Calculated properties

Hg₄Se₂TeS [P3m1, No. 156], 1:1 superlattice by hybrid DFT (HSE06) → calculated electronic band gap 0.00 eV
c-silicon by hybrid DFT (HSE06) → calculated electronic band gap 1.18 eV; vs experiment: band gap = 1.12 eV (cubic, 298 K)
Nb₂KRbO₆ [P4mm, No. 99], 1:1 superlattice by HSE06@PBE → calculated electronic band gap 3.58 eV
Al3Sn [I4/mmm] by DFT-PBE → calculated electronic band gap 0.00 eV
Al₂GaInSc₂N₆ [P4mm, No. 99], 1:1 superlattice by hybrid DFT (HSE06) → calculated electronic band gap 1.66 eV
CsCaYTe3 [Cmcm] by r2SCANh → calculated electronic band gap 2.37 eV
anti-Ruddlesden–Popper Ca4As2O [I4/mmm] by HSE06@PBE → calculated electronic band gap 2.12 eV
CuAu-ordered In₀.₅Ga₀.₅P by HSE06@PBE → calculated electronic band gap 1.77 eV; vs experiment: In0.5Ga0.5P (phase not stated): band gap = 1.8 eV